First-principles data

| formula | space group | functional | volume [Å³ per atom] |
|---|---|---|---|
| Ge4TeS3 | Pm-3m | PET-MAD-S 1.6 (machine-learned potential) | 21.9 |